First-principles data

amorphous multicomponent oxide with In, Ga and Zn cations in a mole ratio of 2:1:2, In atom (with a share of the trapped electrons; neighbours O at 2.15, 2.15, 2.17 and 2.20 Å; nearest metal Zn at 2.73 Å; 1.88 Å from the defect) at an O vacancy (charge 0; the missing O was bonded to 1 In, 1 Ga and 2 Zn; nearest metals Zn at 1.5 Å, Ga at 1.7 Å, In at 1.9 Å, Zn at 2.6 Å and Zn at 3.6 Å) / LAK ΔSCF on r²SCAN geometries (remark: not checked against measurements; a learned potential made the glass) / core-level In 3d binding-energy shift (relative to its element's mean in the defect-free film) -0.19 eV